hydroxylated α-cristobalite SiO2(101) with 4.9 single silanols per nm², reaction O-Fe(C5H5)* + H2O + H2O → O-Fe(OH)* + CpH + H2O (co-reactant's ligand exchange; following O-H* + FeCp2 → O-Fe(C5H5)* + CpH; the grafted Fe is bonded to one O and one OH of the surface), 1.63 nm² surface cell by transition-state theory on HSE06-D3(BJ)//r2SCAN+rVV10 (remark: r2SCAN+rVV10 missed its lab check on barriers; the products lie above the transition state) -> log₁₀ of the first-order rate constant for reaction from the adsorbed state, in s⁻¹, at 100 °C -2.9, log₁₀ of the first-order rate constant for reaction from the adsorbed state, in s⁻¹, at 200 °C 0.2, log₁₀ of the first-order rate constant for reaction from the adsorbed state, in s⁻¹, at 300 °C 2.3, log₁₀ of the first-order rate constant for reaction from the adsorbed state, in s⁻¹, at 400 °C 3.7